cubic magnesium fluorosilicate in Pn-3 by G0W0 from r2SCAN, before the exciton -> calculated G₀W₀ quasiparticle gap (excitonic effects neglected) 13.63 eV
MgBO2F in Pbca by G0W0 from r2SCAN, before the exciton -> calculated G₀W₀ quasiparticle gap (excitonic effects neglected) 10.78 eV
BaBe(BF4)F3 in P21 by G0W0 from r2SCAN, before the exciton -> calculated G₀W₀ quasiparticle gap (excitonic effects neglected) 12.75 eV
monoclinic BeInAl2SiN5 in P21 by G0W0 from r2SCAN, before the exciton -> calculated G₀W₀ quasiparticle gap (excitonic effects neglected) 5.09 eV
LiInSe2 in Pna21 by G0W0 from r2SCAN, before the exciton -> calculated G₀W₀ quasiparticle gap (excitonic effects neglected) 3.15 eV
InAl4N5 in P21 by G0W0 from r2SCAN, before the exciton -> calculated G₀W₀ quasiparticle gap (excitonic effects neglected) 4.75 eV
monoclinic barium trimolybdate in P21/c by G0W0 from r2SCAN, before the exciton -> calculated G₀W₀ quasiparticle gap (excitonic effects neglected) 4.39 eV
C28H2O10N28S4 in C2/m by G0W0 from r2SCAN, before the exciton -> calculated G₀W₀ quasiparticle gap (excitonic effects neglected) 4.63 eV
rhombohedral cesium germanium tribromide by G0W0 from r2SCAN, before the exciton -> calculated G₀W₀ quasiparticle gap (excitonic effects neglected) 2.20 eV
orthorhombic strontium tetraborate in Pnma by G0W0 from r2SCAN, before the exciton -> calculated G₀W₀ quasiparticle gap (excitonic effects neglected) 10.38 eV
rhombohedral LiBa2Al(BF4)2F6 in R3 by G0W0 from r2SCAN, before the exciton -> calculated G₀W₀ quasiparticle gap (excitonic effects neglected) 12.69 eV
RbBaNbO4 in Pnma by G0W0 from r2SCAN, before the exciton -> calculated G₀W₀ quasiparticle gap (excitonic effects neglected) 6.62 eV
orthorhombic Ba2YGaTe5 (barium yttrium gallium telluride) in Cmc21 by G0W0 from r2SCAN, before the exciton -> calculated G₀W₀ quasiparticle gap (excitonic effects neglected) 1.56 eV